First-principles data

## rhombohedral La3Y5S8 (space group R-3m), neutral yttrium vacancy (site 2 of 3), 32-site supercell, all Δμ = 0 relative to the elemental phases
r2SCAN+SOC results
remark: doubtful: it includes the strain energy of another functional's geometry
E_f: 1.1 eV

## Na3HgF6 (space group R3), neutral Na vacancy (site 1 of 3), 30-atom cell, from the pure elements
PBEsol results
E_f: 5.6 eV